Computed values

A Ta substitutional on Ti in Ti₅Si₃ [P6₃/mcm] (lowest-energy inequivalent site) was studied in PBEsol on r2SCAN geometries (remark: not checked against measurements), where its dissolution energy of Ta with elemental bulk Ta and Ti as reference states equals 0.30 eV.